Sr$_{2}$Ni$_{2}$Ir (No. 15) was studied in r²SCAN, where its computed band gap with SOC equals 0.00 eV.

Sc$_{4}$Si$_{3}$ (No. 220) was studied in r²SCAN, where its shear modulus equals 56.6 GPa, its Young's modulus equals 140 GPa, its negative ratio of transverse to axial strain equals 0.24, its ρ equals 3.19 g/cm^3, its bulk modulus equals 89.3 GPa and its universal anisotropy index A^U equals 0.27.